r2SCAN+rVV10 gives Ni2In-type BaH2 a calculated Eg of 2.3 eV.